Calculated properties

Calculations on In at the Ga position (site 1 of 3) in orthorhombic Mg<sub>2</sub>CuGa<sub>8</sub> (Cmmm) (site fraction 1/24) with N12 (remark: doubtful: it includes the strain energy of another functional's geometry) yield an energy of substitution of 0.3 eV.
Calculations on orthorhombic LaCoAl (Pbcm) with r²SCAN+rVV10 yield a volume of 19 Å³ per atom.
With LDA, we obtain for monoclinic Ge<sub>3</sub>Te<sub>4</sub> (C2/m) a volume of 27 Å³ per atom.
With r²SCAN, we obtain for a neutral missing Se atom (next to 2 Cu and 2 Pd) in orthorhombic PdCu<sub>2</sub>Se<sub>4</sub> (Imma) (28-atom supercell, referenced to the pure elements) an E<sub>f</sub> of 0.9 eV.